Simulation summary

compound; space group; method; result
Ca₃Pd₇Si₄; C2/m; r²SCAN; "interband ε2 (0.5 eV) 81; interband ε2 (0.75 eV) 54; interband ε2 (1 eV) 37; interband ε2 (1.25 eV) 29; interband ε2 (1.5 eV) 23; interband ε2 (2 eV) 15"
Hf₁₅SiO₃₂; P1; r²SCAN; energy of formation -3.7 eV/atom
C₃₀H₂₄Cl₂CuN₄O₂; P-1; r2SCAN+rVV10 shifted to the HSE06 gap; "calculated onset above band gap 0.60 eV; onset of direct absorption at 10 per μm 3.39 eV; direct absorption at 589 nm 0.00 per μm; efficiency of an ideal solar cell 0.5 μm thick by direct absorption 4.7 %"
Sc2PdAl; Fm-3m; r²SCAN; "absorption of a small sphere in water (400 to 700 nm) 19 μm²/μm³; absorption of a small sphere in water (700 to 1350 nm) 12 μm²/μm³"